Formula, Symmetry, Theory, Remark, ΔE_mix vs. Fmm2 ZnGa₂Po₄ and Fmm2 ZnGa₂Te₄ [meV per atom]
ZnGa₂PoTe₃, Cm, SCAN0, doubtful: it includes the strain energy of another functional's geometry, 0.743
ZnGa₂Po₃Te, Cm, GGA-PBEsol, -, 1.041